Calculated properties

indium gallium aluminum nitride InGa3Al2N6 (C222), -1% biaxial strain in the (001) plane
functional: r2SCAN meta-GGA
lowest ω_opt(Γ) (< 0 if imaginary): 151.7 cm⁻¹
mean electronic dielectric constant ε∞: 5.265
n_avg (long-wavelength limit, mean over directions): 2.295

intermetallic NbRh2Co (P4/mmm)
functional: r2SCAN meta-GGA
density of states within about 0.2 eV of the Fermi energy: 0.613 states/eV per atom
average vF: 4.351 10⁵ m/s
Hill shear modulus: 149.3 GPa
polycrystalline Young's modulus (Hill): 377.4 GPa
elastic tensor component C11: 409.7 GPa
elastic tensor component C12: 187.5 GPa